Compound & Space group & System & Functional & Electronic DOS in a window of about ±0.2 eV centered on the Fermi energy [states/eV per atom] \\
\hline
GaIr₂LaGe & No. 129 & - & rev-vdW-DF2 & 0.616 \\
Mo₂W₃Nb₄(101̄0) surface & No. 164 & 3.9 Å thick layer & DFT (PBEsol) & 1.085 \\
RhCoBaGe₂ & No. 119 & - & r2SCAN meta-GGA & 0.294 \\
BaIn & Cmcm & (001) surface, 11.0 Å film & mTASK & 0.779 \\